Simulation summary

monoclinic HfO2 [P21/c], Ca on Hf's site next to Si on Hf's site, charge -1, spin 1/2, about C1 symmetry, nucleus: Hf with 7 O at 2.05 to 2.23 Å, 3.1 Å from the atom with the most spin; DD-PBE0 on HSE06 geometries (remark: this charge is never the stable one; the isotropic part lacks core polarization); isotropic ¹⁷⁷Hf hyperfine coupling a: -9.16 MHz; axial ¹⁷⁷Hf hyperfine coupling b (A∥ = a + 2b): -0.44 MHz